DFT-r2SCAN run on BN [F-43m], vacancy of N next to interstitial H, charge +2 (remark: the H fills the vacancy) finished: Bader charge on a single B atom at 1.6 Å from the defect centre = 2.10 e, average Bader charge of 3 B atoms 1.9 Å from the defect center = 2.15 e, average Bader charge of 3 N atoms 2.4 Å from the defect center = -2.19 e, average Bader charge of 5 N atoms 2.5 Å from the defect center = -2.20 e, average Bader charge of 3 N atoms 2.6 Å from the defect center = -2.19 e